[hybrid DFT (HSE06)] monoclinic PdGeS3 (C2/m): computed least direct gap = 2.42 eV
[hybrid DFT (HSE06)] cubic MgFe2O4 (I-43d): computed least direct gap = 3.48 eV